Formula	Space group	System	Theory	Remark	Formation energy [eV]
ordered W0.125Mo0.875	No. 166	neutral Mo vacancy defect (site 2 of 3), Mo-rich limit, 32-atom supercell	HSE	doubtful: it includes the strain energy of another functional's geometry	3.79